Computed values

formula  symmetry  theory  enthalpy of formation [eV/atom]
ZrAu2  I4/mmm  DFT (PBEsol)  -0.64